Computed values

Compound  Symmetry  Theory  Remark  Energy of mixing ΔE_mix (reference states: Ba₂BeN₂ and Ca₂BeN₂, both in space group I4/mmm) [meV atom⁻¹]
Ba3 Be2 Ca1 N4  Amm2, orthorhombic  HSE06 hybrid DFT  doubtful: the cell and its end members may not have kept one structure  64.99
Ba1 Be1 Ca1 N2  Cmcm, orthorhombic  r2SCAN meta-GGA  doubtful: the cell and its end members may not have kept one structure  86.23